{"formula": "Ag2CdGeS4", "sg": "Pmn21", "case": "Mo substituting for Ag, 1 in 8", "xc": "DFT (LDA)", "theoretical occupied-unoccupied gap [eV]": 0.025}
{"formula": "Cs1 Fe1 Mo2 O8", "sg": "P3̄m1", "case": "neutral vacant O site (3-fold site), 36-atom cell", "xc": "HISS", "remark": "not the ground state", "theoretical occupied-unoccupied gap [eV]": 1.347, "net magnetic moment of the simulation cell (spin only) [Bohr magnetons]": 13, "maximum site-projected spin moment [Bohr magnetons]": 4.241}
{"formula": "chalcopyrite MgSiP₂", "case": "Re atom occupying a Mg lattice site, 25% Re", "xc": "DFT (LDA)", "theoretical occupied-unoccupied gap [eV]": 0.000}
{"formula": "perovskite YTiO3", "sg": "Pnma", "xc": "HSE12s", "theoretical occupied-unoccupied gap [eV]": 2.964, "maximum site-projected spin moment [Bohr magnetons]": 0.752, "measured": "ordered moment 0.77 μB (powder, for Ti, low temperature, neutron diffraction)"}
{"formula": "Bi1 Ga1 Zn1", "sg": "F4̄3m", "xc": "DFT-HSE06", "theoretical occupied-unoccupied gap [eV]": 0.016}
{"formula": "Mg2 O4 Si1", "sg": "Cmc2₁", "case": "Re atom occupying a Mg lattice site (4-fold site), 1 in 12", "xc": "DFT-HSE06", "theoretical occupied-unoccupied gap [eV]": 2.183, "net magnetic moment of the simulation cell (spin only) [Bohr magnetons]": 3, "maximum site-projected spin moment [Bohr magnetons]": 1.676}
{"formula": "As2 Te3", "case": "Cl atom occupying a Te lattice site (3-fold site) in a sheet, 16.7% Cl", "xc": "DFT (LDA)", "theoretical occupied-unoccupied gap [eV]": 0.000}
{"formula": "zircon-type BiVO₄", "case": "Co atom occupying a Bi lattice site, 12.5% Co", "xc": "DFT-PBEsol", "theoretical occupied-unoccupied gap [eV]": 0.360}
{"formula": "stannite Cu2ZnSiTe4", "sg": "I-42m", "case": "Fe substituting for Cu, 1 in 8", "xc": "DFT-r2SCAN", "theoretical occupied-unoccupied gap [eV]": 0.098}
{"formula": "2H-WTe₂", "sg": "P6₃/mmc", "case": "Ti atom occupying a W lattice site, 25% Ti", "xc": "DFT-PBEsol", "theoretical occupied-unoccupied gap [eV]": 0.000}
{"formula": "ordered GaAs₀.₄Sb₀.₆", "sg": "I4̄m2", "case": "Se atom occupying a Sb lattice site (site 2 of 2), 1 in 9", "xc": "DFT-PBEsol", "remark": "doubtful: it relaxed to a cell whose proportions differ from the given one's by over 8%", "theoretical occupied-unoccupied gap [eV]": 0.000}
{"formula": "F7 In1 Sc2", "sg": "Cmmm", "case": "neutral F interstitial, 30-atom cell", "xc": "HISS", "theoretical occupied-unoccupied gap [eV]": 2.553, "net magnetic moment of the simulation cell (spin only) [Bohr magnetons]": 1, "maximum site-projected spin moment [Bohr magnetons]": 0.279}
{"formula": "Sc2Rh5AlB2", "sg": "P4/mbm", "case": "neutral Sc vacancy, 40-atom cell", "xc": "optB88-vdW", "theoretical occupied-unoccupied gap [eV]": 0.000}
{"formula": "Br6 Cs2 Hg1 Sn1", "sg": "Fm3̄m", "case": "neutral vacant Cs site, 40-atom cell", "xc": "DFT-r2SCAN", "theoretical occupied-unoccupied gap [eV]": 0.000}
{"formula": "orthorhombic AgCNS", "case": "Ge atom occupying a S lattice site, 1 in 8", "xc": "DFT (LDA)", "remark": "doubtful", "theoretical occupied-unoccupied gap [eV]": 0.066}
{"formula": "Hg2 Ni1 O6 Te1", "sg": "R3̄", "xc": "BEEF-vdW", "remark": "not the ground state", "theoretical occupied-unoccupied gap [eV]": 0.020}
{"formula": "Hg1 S1 Te1 Zn1", "sg": "P6₃mc", "case": "As atom occupying a Te lattice site, 1 in 8", "xc": "TM", "theoretical occupied-unoccupied gap [eV]": 0.000}
{"formula": "Al2 Ga2 In3 Sb7", "sg": "Cm", "case": "neutral vacant In site (site 2 of 3), 42-atom cell", "xc": "HISS", "theoretical occupied-unoccupied gap [eV]": 0.000}
{"formula": "ordered InP₀.₅Sb₀.₅", "sg": "P1", "case": "S atom occupying a Sb lattice site (site 2 of 2), 1 in 9", "xc": "r2SCAN+SOC", "theoretical occupied-unoccupied gap [eV]": 0.000}
{"formula": "Hg1 Te1", "sg": "P3₂21", "case": "Pt atom occupying a Hg lattice site, 1 in 12", "xc": "DFT-PBEsol", "remark": "doubtful: this method may have relaxed the cell to another structure than the given one", "theoretical occupied-unoccupied gap [eV]": 0.000}
{"formula": "Bi2 O10 Se3", "sg": "C2/c", "case": "Ni atom occupying a Se lattice site (3-fold site), 1 in 6", "xc": "DD-RSH-CAM", "theoretical occupied-unoccupied gap [eV]": 2.909, "net magnetic moment of the simulation cell (spin only) [Bohr magnetons]": 4, "maximum site-projected spin moment [Bohr magnetons]": 1.948}
{"formula": "Al2 As5 Ga6 N3", "sg": "P1", "xc": "r2SCAN+D3(BJ)", "theoretical occupied-unoccupied gap [eV]": 0.000}
{"formula": "trirutile-type MgBi₂O₆", "case": "P atom occupying a Mg lattice site, 1 in 4", "xc": "r2SCAN+D3(BJ)-ATM", "theoretical occupied-unoccupied gap [eV]": 0.000}
{"formula": "SnGe2Si4", "sg": "Imm2", "case": "neutral Sn vacancy (next to 2 Ge and 2 Si), 28-atom cell", "xc": "DFT (LDA)", "theoretical occupied-unoccupied gap [eV]": 0.000}